Formula; Symmetry; Functional; V/N [A^3/atom]
ScTi4N5; C2/m; r²SCAN; 10
Zr5Rh2; C2/c; r²SCAN; 21
Ir2NbAl; Fm-3m; r²SCAN; 15
KBiCu2S3; P-1; r2SCAN+rVV10; 22
Ca3Al2Ge2; Immm; r²SCAN; 25
Ta3Se2S4; C2/m; r2SCAN+rVV10; 20
Ba6AgO2; C2/c; HSE06; 47
Mo2SeS3; P2_1/m; r2SCAN+rVV10; 19
Sr2Zn3O5; Immm; HSE06; 13
RhSnS; P2_1/c; r2SCAN+rVV10; 19
Tl2Ru2O7 pyrochlore; -; r²SCAN; 12
CuZr4S8; P3m1; r²SCAN; 22